Sc$_4$AuC$_2$Sb (#187)
functional: DFT-r2SCAN
μ_Au: 0.03 Bohr magnetons

InCmCl$_6$ (#5)
functional: r2SCAN+rVV10
μ$_{Cm}$: 6.68 Bohr magnetons

Hf-Mn-Al compound HfMn$_2$Al$_5$ (#139)
functional: DFT-r2SCAN
μ_Mn: 2.95 Bohr magnetons

cesium gallium uranium bromide CsGaUBr$_6$ (#163)
functional: r2SCAN+U
μ_U: 1.98 Bohr magnetons

VRuRhAl (F-43m)
functional: DFT-r2SCAN
μ_V: 0.94 Bohr magnetons
μ_Ru: -0.12 Bohr magnetons
μ_Rh: 0.11 Bohr magnetons

rubidium thallium plutonium chloride Rb$_2$TlPuCl$_6$ (#14)
functional: r2SCAN+U
μ_Pu: 4.71 Bohr magnetons

CdAmTiSbO$_7$ (#74)
functional: DFT-r2SCAN
μ_Am: 5.37 Bohr magnetons

cesium plutonium fluoride Cs$_4$PuF$_7$ (#12)
functional: DFT-r2SCAN
μ_Pu: 4.34 Bohr magnetons

radium ytterbium tantalum oxide Ra$_2$YbTaO$_6$ (#225)
functional: DFT-r2SCAN
μ_Yb: 0.93 Bohr magnetons

CuMnAsO6 (P-31c)
functional: r2SCAN+U
μ_Cu: -0.99 Bohr magnetons
μ_Mn: 2.50 Bohr magnetons
μ_O: -0.14 Bohr magnetons

NaNiRuF6 (C2/m)
functional: r2SCAN+U
μ_Ru: 0.64 Bohr magnetons

barium gadolinium chloride BaGdCl$_5$ (#15)
functional: r2SCAN+rVV10
μ_Gd: 6.96 Bohr magnetons

potassium silver molybdenum chloride KAgMoCl$_6$ (#163)
functional: r2SCAN+U+rVV10
μ_Ag: -0.04 Bohr magnetons
μ_Mo: 1.54 Bohr magnetons

calcium europium vanadium oxide Ca$_3$EuV$_4$O$_{12}$ (#6)
functional: r2SCAN+U
μ_Eu: 6.27 Bohr magnetons

Fe5NiRh2 (I4/mmm)
functional: DFT-r2SCAN
μ_Ni: 0.97 Bohr magnetons
μ_Rh: 1.00 Bohr magnetons

actinium copper nickel oxide Ac$_2$CuNiO$_6$ (#225)
functional: r2SCAN+U
μ_Cu: 0.82 Bohr magnetons
μ_Ni: -0.79 Bohr magnetons
μ_O: 0.16 Bohr magnetons